| crystal | case | functional | remark | stable charge with the Fermi level at the VBM of amorphous InGaZnO4 [e] |
|---|---|---|---|---|
| an O vacancy with 2 N in place of 2 O beside it near the interface of amorphous Al2O3 on amorphous InGaZnO4 | 0.2 Å into the amorphous InGaZnO4 from interface 1 | HISS | one site in one model; shallow levels aren't counted; involves a charge at which two N have bonded as N2 or its anion; the defect moves or rebonds away from this site; includes a wider rearrangement of the stack; its depth differs with its charge | 6 |
| V_O with 2 N substituted for 2 adjacent O near the amorphous SiO₂/amorphous InGaZnO₄ interface (model 2) | 0.5 Å into the amorphous InGaZnO4 from interface 2 | TASK | one site in one model; shallow levels aren't counted; involves a charge at which two N have bonded as N2 or its anion; the defect moves or rebonds away from this site; a nearby site is lower; a lower state of another sort isn't counted; includes a wider rearrangement of the stack | 6 |